Computed values

- the reaction CHCHCCO* → CHCHC* + CO* on Ir(111): rev-vdW-DF2 (remark: not checked against measurements) energy of reaction with all species adsorbed separately -0.89 eV
- amorphous In-Ga-Zn-O (In:Ga:Zn = 1:3:6), Zn atom (bonded to 3 O; to 4 O without the defect; 2.29 Å from the defect) at an O vacancy holding one H (charge +1; as H on metal; the missing O was bonded to 1 In, 1 Ga and 1 Zn; nearest metals Ga at 2.0 Å, Zn at 2.3 Å, In at 2.7 Å, Zn at 3.3 Å and Zn at 3.5 Å): LAK on r2SCAN geometries (remark: such values missed their lab check; a learned potential made the glass; includes a lasting rearrangement of the glass) ⁶⁷Zn C_Q 46.5 MHz
- isolated neutral Cu–Kr atom pair, lowest-energy state found, with respect to the isolated atoms: scalar-relativistic Hartree-Fock (remark: not checked against measurements) E_int at R = 2 Å 2.331 eV, E_int at R = 2.2 Å 1.401 eV, E_int at R = 2.4 Å 0.950 eV, E_int at R = 2.6 Å 0.707 eV
- hydrogenated amorphous silicon nitride (SiN:H) with 20% H (modelled as Si44N62H26), one Ar atom, at one cell's bottleneck, in a ring of 8 Si and 8 N atoms, centred 1.36 Å from the nearest atom of the undisturbed glass, closest contact Ar to H 2.22 Å, at the transition state: r2SCAN+rVV10 (remark: the glass is a bond-switching model) guest harm. vib. freq. (highest, glass fixed) 330 cm-1, 2nd highest harmonic frequency of the guest (host atoms fixed) 210 cm-1